Calculated properties

1. Ba2SrUO6 [P21/c]: r²SCAN+SOC valence-band spin-splitting energy 0.00 meV, valence-band spin-splitting coefficient α 0.00 eV Å, conduction-electron spin splitting 0.00 meV, k-linear conduction-band spin-splitting coefficient 0.00 eV Å
2. MnPt2Cu [I4/mmm]: r²SCAN (remark: metallic, and in good metals electrons carry most of the heat) B/G 2.46, speed of longitudinal sound waves 4.46 km/s, transverse speed of sound 2.29 km/s, average elastic wave velocity vm 2.57 km/s, Debye temperature 316 K, κph,min 0.86 W m-1 K-1
3. Ra3Gd2MoO9 [P-3m1]: r²SCAN magnetic moment per atom 0.93 μB per atom
4. Li4U3NpS8 [R-3m]: r²SCAN calculated E_gap 0.00 eV
5. NaSn3SbTe5 [R3m]: r²SCAN+rVV10 energy offset between the first and second valence bands 0.38 eV
6. Fe7Co [P4/mmm]: r²SCAN volume scaling exponent of the magnetic moment 0.56, inverse volume compressibility 180 GPa
7. LaCoC [P21/c]: r²SCAN elastic stiffness constant C11 137 GPa, elastic stiffness constant C12 100 GPa, elastic stiffness constant C13 105 GPa, elastic stiffness constant C22 202 GPa, elastic stiffness constant C23 103 GPa, elastic stiffness constant C33 225 GPa
8. BaZr4(AsO4)6 [R-3]: r²SCAN effective mass of holes in the a–b plane 30 m_0, mh* (∥ c) 22 m_0
9. Ba3MoN4 [Pbca]: r²SCAN elastic stiffness constant C11 90.1 GPa, elastic stiffness constant C12 22.4 GPa, elastic stiffness constant C13 40.5 GPa, elastic stiffness constant C22 68.2 GPa, elastic stiffness constant C23 36.3 GPa, elastic stiffness constant C33 105 GPa
10. CaMn(SO4)2 [C2/m]: r²SCAN+U mean atomic volume 12.9 Å3/atom
11. Ba6Si2O [P21/c]: r²SCAN K0 23 GPa
12. FeOCl [Pmmn]: r²SCAN+U+rVV10 EFG tensor eigenvalue Vzz for Fe -4.63 ×10²¹ V/m², quadrupole asymmetry parameter for iron 0.36, EFG tensor eigenvalue Vzz for O 2.27 ×10²¹ V/m², quadrupole asymmetry parameter for oxygen 0.31, magnitude of CQ(O) 1.41 MHz, frequency of the uppermost O NQR line 0.414 MHz